{"formula": "LaIn3S6 (lanthanum indium sulfide)", "sg": "No. 11", "xc": "hybrid DFT (HSE06)", "theoretical smallest direct gap [eV]": 2.05, "theoretical SOC-corrected band gap [eV]": 2.00}
{"formula": "V5C2 (vanadium carbide)", "sg": "No. 12", "case": "(13-1) facet", "xc": "DFT (r2SCAN)", "surface formation energy [J/m2]": 2.98}
{"formula": "LiHfSe2 (lithium hafnium selenide)", "sg": "No. 164", "xc": "DFT (r2SCAN)", "√⟨v_F²⟩ [10⁵ m/s]": 6.37, "a-axis plasma energy ħω_p [eV]": 5.09, "b-axis plasma frequency [eV]": 5.09, "Drude plasma frequency for E ∥ c [eV]": 1.76}
{"formula": "La2ZnNiO6 (lanthanum zinc nickel oxide)", "sg": "No. 148", "xc": "r2SCAN+U", "phonon frequency with the largest IR intensity [cm^-1]": 597, "maximum IR mode intensity [km/mol per formula unit]": 1905, "volume-normalized sum of all IR mode intensities [km/mol per Å³]": 70.36, "ratio of strongest-line to total infrared intensity (I_max/I_tot) [%]": 24, "ω_max(Γ) without LO-TO splitting [cm^-1]": 659}
{"formula": "LiCuZrTe3", "sg": "Pnma", "xc": "B3LYP", "V/N [Å3/atom]": 29.4}
{"formula": "CuMg2GaS4 (copper magnesium gallium sulfide)", "sg": "No. 121", "xc": "DFT (r2SCAN)", "modulus of elasticity in shear [GPa]": 27, "Young modulus [GPa]": 71}
{"formula": "TlNbTeO6", "sg": "No. 46", "xc": "G0W0@r2SCAN", "theoretical minimum direct gap minus fundamental gap from G0W0, excluding exciton binding [eV]": 0.31}
{"formula": "Hf4TaC4 (hafnium tantalum carbide)", "sg": "No. 87", "xc": "DFT (r2SCAN)", "ΔH_f [eV/atom]": -0.91}